At the r²SCAN, of the electrons alone, at long wavelengths level, orthorhombic Li3NaCsCl5 in Amm2 shows a refractive index of 1.574 and a birefringence magnitude of 0.032.